Calculated properties

| formula | space group | case | theory | remark | computed VBM–CBM gap [eV] |
|---|---|---|---|---|---|
| InAlTe2 | R3m | - | DFT (LDA) | - | 0.0 |
| Lu2CaO4 | Cmcm | - | DFT-HSE06 | - | 4.8 |
| rubidium trichloromanganate | P4/mbm | - | BLYP | not the ground state | 1.3 |
| Ca3Sr7 | P-1 | - | DFT-HSE06 | - | 0.0 |
| Sc3AsSe2 | C2/m | (010) surface, 5.7 Å film | vdW-DF2 | - | 0.0 |
| CoRuMgSi | F-43m | - | vdW-DF-cx | - | 0.0 |
| ReW2TaSe8 | Pmm2 | - | HSE06+D3(BJ) | - | 0.0 |
| AlGaTa4C2 | P-6m2 | (11-20) surface, slab thickness = 6.2 Å | DFT-HSE06 | - | 0.0 |
| NiPt3 | R-3m | (11-20) surface, slab thickness = 5.4 Å | DFT-HSE06 | - | 0.0 |
| La8P4SeS2 | C2/m | - | BEEF-vdW | - | 0.0 |
| HfTe | I4_1md | - | optB88-vdW | - | 0.0 |
| In3Te | Pnma | (001) surface, slab thickness = 12.9 Å | DFT-PBEsol | - | 0.0 |
| RhPt5Ce2B2 | I4/mmm | - | DFT-r2SCAN | - | 0.0 |
| AlGaRu2Ta2 | Amm2 | - | HISS | - | 0.0 |
| MgCaF4 | C2/c | (110) surface, slab thickness = 9.6 Å | HISS | - | 8.9 |
| Ni2YGe | P6_3/mmc | - | DFT-PBEsol | - | 0.0 |